DFT results

Formula, Theory, Density [g/cm³], Energy above competing phases [meV/atom], Cohesive energy [eV/atom], States at Fermi level [per eV per atom]
WC-type hafnium monosulfide, DFT-r2SCAN, 10.21, -149, 6.35, 0.06